DFT-PBEsol gives a sheet of AlBN2 a mean in-plane stiffness (2D Young's modulus) of 147.1 N/m.